Computed values

According to detailed balance with unit sticking on rev-vdW-DF2, (CH3)3CNH2(ads) on Al3Ta(110) with Al termination (remark: this method missed its lab check on binding energies) has a log10 of the desorption rate constant in s⁻¹ at 200 °C of 5.7, a log10 of the desorption rate constant in s⁻¹ at 300 °C of 7.7 and a log10 of the desorption rate constant in s⁻¹ at 400 °C of 9.0.

According to detailed balance with unit sticking on RPBE//rev-vdW-DF2, CuI on Cu(111) (remark: the same calculation in rev-vdW-DF2 missed its lab check on binding energies) has a log10 of the desorption rate constant in s⁻¹ at 200 °C of -1.8, a log10 of the desorption rate constant in s⁻¹ at 300 °C of 1.2 and a log10 of the desorption rate constant in s⁻¹ at 400 °C of 3.3.